{"formula": "VRu5", "sg": "No. 65", "xc": "GGA-PBEsol", "density of states within about 0.2 eV of the Fermi energy [states/eV per atom]": 1.085, "VRH shear modulus G [GPa]": 159.5, "Hill Young's modulus E_H [GPa]": 409.3, "Poisson's ratio (Hill)": 0.283, "speed of sound (longitudinal, polycrystalline) [km/s]": 6.756, "transverse elastic wave velocity in the polycrystal [km/s]": 3.716}
{"formula": "PoSe2", "sg": "No. 12", "xc": "rVV10", "remark": "doubtful: it relaxed to a cell whose proportions differ from the given one's by over 8%", "ΔH_f [eV atom⁻¹]": -0.1}